{"compound": "Sr2Pd4As3", "space_group": "I-4m2", "method": "PBEsol", "E_f [eV atom⁻¹]": -0.81}
{"compound": "Hg8Ge", "space_group": "I4/mmm", "method": "r2SCAN", "E_f [eV atom⁻¹]": 0.14}
{"compound": "Y3Ru2Pb", "space_group": "P4/mmm, No. 123", "method": "PBEsol", "E_f [eV atom⁻¹]": -0.38}
{"compound": "Au4Ag2Sn3", "space_group": "C2/m, No. 12", "method": "rVV10", "remark": "doubtful: it includes the strain energy of another functional's geometry", "E_f [eV atom⁻¹]": 0.00}
{"compound": "IrPtNi2Si5", "space_group": "Imm2, No. 44", "method": "N12", "E_f [eV atom⁻¹]": -0.47}
{"compound": "ZnAl2GeN4", "space_group": "I-42m, No. 121", "method": "r2SCAN", "E_f [eV atom⁻¹]": -0.96}
{"compound": "TiZrCN", "space_group": "P4mm", "method": "PBEsol", "E_f [eV atom⁻¹]": -1.39}
{"compound": "CsBrF6", "space_group": "R-3m, No. 166", "method": "PET-MAD-S 1.6 (machine-learned potential)", "E_f [eV atom⁻¹]": -1.64}
{"compound": "Ni7Li3", "space_group": "C2/m, No. 12", "method": "MACE-MPA-0 (machine-learned potential)", "E_f [eV atom⁻¹]": 0.02}
{"compound": "BaCaHgAs2", "space_group": "Cmc2_1, No. 36", "method": "LAK", "remark": "doubtful: it includes the strain energy of another functional's geometry", "E_f [eV atom⁻¹]": -0.88}
{"compound": "WNiCoCu", "space_group": "F-43m, No. 216", "method": "RPA@PBEsol", "remark": "doubtful: it includes the strain energy of another functional's geometry", "E_f [eV atom⁻¹]": 0.19}
{"compound": "ordered GaP0.4As0.2Sb0.4", "space_group": "R3m, No. 160", "method": "GAM", "remark": "doubtful: it includes the strain energy of another functional's geometry", "E_f [eV atom⁻¹]": -0.17}